formula	case	functional	remark	core-level N 1s binding-energy shift (relative to N bonded to 2 C in gaseous pyridine) [eV]	initial-state part of the N 1s shift (relative to N bonded to 2 C in gaseous pyridine) [eV]	final-state (screening) part of the N 1s shift (relative to N bonded to 2 C in gaseous pyridine) [eV]
amorphous SiO2 with a surface fluorine density of 4.1 nm⁻²	N atom (bonded to 2 C, and to Si of the surface) of intact adsorbed pyridine, adsorbate coverage of 0.69 per nm²	r2SCAN ΔSCF on r2SCAN+rVV10 geometries	not checked against measurements; one small patch, and a learned potential made the glass; the surface is metastable, as it has a lower form	1.62	2.59	-0.97